| crystal | space group | theory | formation energy [eV/atom] |
|---|---|---|---|
| SrMnAsF | P4/nmm | r2SCAN | -2.2 |